Computed values

- coherent epitaxial Si0.5Ge0.5 film on Si(001), Si vacancy (charge -2; 2.1 Å into the Si0.5Ge0.5 from the interface; nearest its centre are Si at 1.1 Å, Si at 2.1 Å and Ge at 2.1 Å) in a stack: PBEsol on HSE06 geometries (remark: atoms' shifts narrowly missed their lab check; one small model of the interface) initial-state contribution to the defect-induced Si 2p binding-energy shift ΔEB of an individual atom 3.9 Å from the defect center (algebraically higher of 2 distinct shifts at that distance) -0.47 eV, initial-state Ge 2p XPS shift produced by the defect at a single atomic site 3.9 Å from its center -0.52 eV, initial-state Ge 2p XPS shift produced by the defect at a single atomic site 4.0 Å from its center -0.51 eV, initial-state Ge 2p XPS shift produced by the defect at a single atomic site 4.4 Å from its center -0.35 eV
- gaseous RhCp(NCMe), name: (acetonitrile)(cyclopentadienyl)rhodium: binary-encounter-Bethe (BEB) theory on Hartree-Fock orbitals with an ωB97M-V threshold (remark: not checked against measurements) maximum total electron-impact ionization cross section 21.8 Å², electron energy at the peak of the ionisation cross section 78 eV
- initially bare 4H-SiC(11-20) after adsorption of 29.8 H per nm², removal of one surface atom as SiH3(g), 1.07 nm² surface cell: RPBE//r2SCAN+rVV10 (remark: not checked against measurements; a rebuilt layer, which a real surface needn't reach; an upper bound) lowest-energy removal cost among the sites examined, any ligands taken off the surface 3.38 eV
- amorphous Si3N4 with NH2 and NH surface densities of 4.3 and 4.3 nm⁻², etch step (*N)SiF3 + HF(g) → *NH + SiF4(g) (HF breaking the last Si-N back bond, with a neighbouring group of the surface as the proton's relay; once the site has reacted with 2 HF; the site also has a dative bond to *NH2), initial coordination shell of Si: three F at 1.61, 1.61 and 1.63 Å, two N at 1.73 and 2.15 Å, rupture of the 1.73 Å bond, supercell area 1.16 nm²: r2SCAN+rVV10 (remark: not checked against measurements; its edge-sharing tetrahedra may be unusually reactive; one patch of a glass that a learned potential made; one site of one small amorphous model; the surface is metastable, as it has a lower form) reaction energy from separated reactants to separated products -0.49 eV, relative energy of the adsorbed product state (separated reactants = 0) -1.18 eV, energy required to desorb the volatile reaction product 0.69 eV
- Q³ α-cristobalite SiO2(101) surface (4.9 SiOH nm⁻²), band of the Ru-O stretch of O bonded to C and Ru (mixed with the skeletal bend at Ru bonded to four O; one mode per cell) at the reacting site after the step O-Ru(C5H5)* + HCOOH → O-Ru(O2CH)* + CpH (earlier: RuCp2 binds at O-H and loses Cp as CpH), cell area 1.6 nm²: DFT (PBEsol) (remark: the product may have lower forms) average length of the stretching bonds 2.038 Å
- In-Ga-Zn oxide (amorphous, 1:3:6 metal atomic ratio), O atom (bonded to 2 Ga and 1 Zn; 3.75 Å from the defect) at an O vacancy holding one H (charge +1; as H on metal; the missing O was bonded to 4 Zn; nearest metals Zn at 2.0 Å, Zn at 2.0 Å, Zn at 2.9 Å, Zn at 2.9 Å and Zn at 3.3 Å): LAK on r2SCAN geometries (remark: such values missed their lab check; a learned potential made the glass) ¹⁷O quadrupole coupling C_Q (eQV_zz/h) 4.81 MHz
- hafnon (HfSiO4), (La_Hf + V_O) complex, spin-1/2 center with charge 0, near-Cs symmetry: HSE06 hybrid DFT (remark: this charge is never the stable one) total spin population on the Hf atoms 0.05 electrons, total spin population on the La atoms 0.08 electrons, total spin population on the O atoms 0.31 electrons, total spin population on the Si atoms 0.56 electrons
- short-circuited TiN(111)/Hf0.5Zr0.5O2(001)/TiN(111) capacitor with a polar Pca2_1 film and Ti-terminated electrodes, 8 cation planes thick, ordered alloy, rock-salt TiN strained to fit the film, abrupt single-domain model, polarization counted from cubic fluorite, with 1/2 O removed and 1/2 N added for each outermost cation at its top interface, polarized away from the top interface: r2SCAN+rVV10 (remark: not checked against measurements; the film became distorted at an interface) out-of-plane electric field Ez inside the film (negative if antiparallel to P) -4.1 MV/cm
- Si0.5Ge0.5(100)-(2×1), with one H on each dimer atom, then modified (added O: 19.6 per nm²), recoil ejection of SiO from the surface, kick along the outward normal to the group SiO as a whole with ligands that it shared with its neighbours, which has 2 Si-O, 1 Si-Ge and 1 O-Si bonds to the surface and whose Si lies 4.75 Å below the highest atom, 1.22 nm² cell at 0 K, one trajectory after a recoil of 16.37 eV: r2SCAN molecular dynamics (remark: may be off, as the trajectory didn't conserve energy well) F_restoring on SiO at t = 6.51 fs 8.91 eV/Å, F_restoring on SiO at t = 13.8 fs 9.06 eV/Å, F_restoring on SiO at t = 22.59 fs 6.34 eV/Å, F_restoring on SiO at t = 36.09 fs 3.53 eV/Å, F_restoring on SiO at t = 54.09 fs 2.50 eV/Å, F_restoring on SiO at t = 87.09 fs -0.54 eV/Å
- aqueous conversion of [ReO3(C2H4NO2)(H2O)] (distorted octahedral, singlet, ligand bound by 1 amine N and 1 carboxyl O) to [ReO3(C2H4NO2)] (trigonal bipyramidal, singlet, ligand bound by 1 amine N and 1 carboxyl O), balanced by liquid water; ligand, in any protonation state: glycinate: LC-ωPBE-D3(BJ)/SMD//B3LYP-D4 with no outer waters (remark: not checked against measurements) standard Gibbs free energy change at 25 °C 11.4 kJ mol⁻¹
- In-Ga-Zn oxide (amorphous, 1:1:4 metal atomic ratio), O atom (bonded to 1 In, 1 Ga and 1 Zn; 3.13 Å from the defect) at an O vacancy (charge 0; the missing O was bonded to 1 In, 1 Ga and 2 Zn; nearest metals Ga at 1.6 Å, Zn at 1.7 Å, In at 2.1 Å, Zn at 2.6 Å and Ga at 3.3 Å): LAK on r2SCAN geometries (remark: such values missed their lab check; a learned potential made the glass) ¹⁷O quadrupole coupling C_Q (eQV_zz/h) 3.51 MHz
- unpassivated a-Al2O3, one impact of a neutral 25 eV Ar atom, incidence along the surface normal, impact parameter 0.79 Å with respect to O at 0.6 Å depth and 0.88 Å with respect to Al at 1.2 Å depth, surface temperature 0 K, depth counted downward from the top host atom: r2SCAN molecular dynamics (remark: one trajectory, not a mean; a learned potential made the glass) depth of the incident particle at 1.2 fs -2.62 Å, depth of the incident particle at 7.1 fs -1.97 Å, depth of the incident particle at 13.1 fs -1.32 Å, depth of the incident particle at 19.5 fs -0.68 Å, depth of the incident particle at 27.5 fs -0.14 Å, depth of the incident particle at 31 fs -0.03 Å